Computed values

GGA-PBEsol run on Ni10Zn3Si3 in Amm2, biaxial ε∥ = +1.5%, (010) plane finished: length of lattice vector a = 7.475 Å, b-axis length = 6.219 Å, unit-cell parameter c = 7.575 Å, crystallographic density Dx = 8.180 g/cc, nearest-neighbor distance averaged over all atoms = 2.350 Å, shortest Ni nearest-neighbour distance = 2.282 Å